DFT results

## La3InCu4O8 (R-3m)
GGA-PBEsol results
elastic Debye temperature: 287.4 K

## In2SSe2 (Imm2)
GGA-PBEsol results
elastic Debye temperature: 178.3 K

## BaBi2S2O4 (C2)
SevenNet-0 (machine-learned potential) results
elastic Debye temperature: 220.7 K

## CuGeAsSe (R3m)
GGA-PBEsol results
elastic Debye temperature: 268.8 K

## Cd3S2Se (Immm)
GGA-PBEsol results
elastic Debye temperature: 285.7 K

## Ir2Si (Fm-3m)
GGA-PBEsol results
elastic Debye temperature: 299.8 K

## Sc2ZnAl (Pmma)
GGA-PBEsol results
elastic Debye temperature: 415.1 K

## Pb3SnTe4 (C2/m)
GGA-PBEsol results
elastic Debye temperature: 194.8 K

## WPt2Al (P4/mmm)
r2SCAN meta-GGA results
elastic Debye temperature: 331.9 K

## KRbAuBr3I (Pm)
GGA-PBEsol results
elastic Debye temperature: 116.0 K

## GaSiO3 (P-31m)
GGA-PBEsol results
elastic Debye temperature: 616.2 K

## TiIrRhPb (I-4m2)
GGA-PBEsol results
elastic Debye temperature: 301.6 K

## AuMgBi (R-3m)
r2SCAN meta-GGA results
elastic Debye temperature: 142.7 K

## MgGa2SnN4 (I-42m)
r2SCAN meta-GGA results
elastic Debye temperature: 552.1 K

## Ba2Mg2As2O (I4/mmm)
HSE06 hybrid DFT results
elastic Debye temperature: 295.4 K

## AgCd2InS4 (I-42m)
GGA-PBEsol results
elastic Debye temperature: 214.9 K